DFT results

Calculations on trigonal Si2CGe [P3m1] (-2.25% uniaxial deformation along [0001]) with r2SCAN yield a volume per atom of 15.0 Å^3/atom.
With HSE06@PBE, we obtain for CsGaS2-mC16 a theoretical lowest direct band-gap energy E_dir of 4.040 eV.
With r2SCAN, we obtain for rhombohedral Al8P7As [R3m] a CBM effective mass of 0.33 mₑ.
Calculations on face-centered cubic Rh with LDA yield a density of electronic states g(E) within roughly 0.2 eV on either side of the Fermi level of 1.260 states/eV per atom and a mean Fermi speed of 6.258 10⁵ m/s.
Calculations on orthorhombic CuCoPtNi [Pmmm] ((100) plane strained biaxially by +1.5%) with PBE yield an electronic density of states at the Fermi level N(EF) of 1.248 states/eV per atom, a mean Fermi speed of 2.617 10⁵ m/s, a spin polarization around the Fermi energy of -67.76 % and a largest atomic spin magnetic moment of 1.799 μB.
Calculations on tetragonal Fe2PdNi [P4/mmm] (keeping the Fe2CoNi lattice) with PBEsol yield a theoretical Eg of 0.00 eV.
Calculations on WMoO6 [P21] (+3% uniaxial strain along [010]) with r2SCAN yield a theoretical lowest direct band-gap energy E_dir of 1.556 eV.
Calculations on trigonal Hf3Sn2Se6Te4 [P3m1] with LDA (remark: doubtful: it includes the strain energy of another functional's geometry) yield a formation energy of -0.76 eV/atom.
Calculations on orthorhombic SnSiO4 [Cmmm] (+0.5% uniaxial deformation along [100]) with PBE+D3 yield a theoretical Eg of 1.41 eV.
Calculations on AlGaP2 [P-4m2] (-2.25% uniaxial strain along [110]) with PBE yield a cell length a of 3.869 Å, a c lattice constant of 5.540 Å, a density ρ of 3.178 g/cc, a mean nearest-neighbour distance of 2.378 Å, a shortest Al–neighbor distance in the first coordination shell of 2.376 Å and a maximum first-shell bond length around aluminum of 2.376 Å.
With WC, we obtain for Ti [P6/mmm] a density of electronic states g(E) within roughly 0.2 eV on either side of the Fermi level of 0.971 states/eV per atom and a mean Fermi speed of 2.298 10⁵ m/s.
With PET-OMAD-S (machine-learned potential), we obtain for monoclinic ScGa2AlN4 [Pm] (remark: without LO-TO splitting) a highest Γ-point phonon frequency of 698 1/cm.
Calculations on monoclinic NiAgCu2 [P2] ((001) in-plane biaxial strain of +4.5%, no out-of-plane cell relaxation) with SevenNet-0 (machine-learned potential) yield a strain-induced change in total energy of 40.37 meV atom⁻¹ and an avg. in-plane stress (+ = tension) of 9.567 GPa.
With TPSS, we obtain for rhombohedral Bi2RuFeO6 [R3] a net spin moment of 0.40 μ_B/atom.
With PBEsol, we obtain for YSc2N3 [I4/mmm] (+1.6% biaxial strain in the (001) plane) a volume per atom of 12.6 Å^3/atom.
Calculations on monoclinic CoRuGeSi [Pm] with PBEsol yield a density of electronic states g(E) within roughly 0.2 eV on either side of the Fermi level of 0.606 states/eV per atom, a spin polarization around the Fermi energy of -19.94 % and a largest atomic spin magnetic moment of 0.535 μB.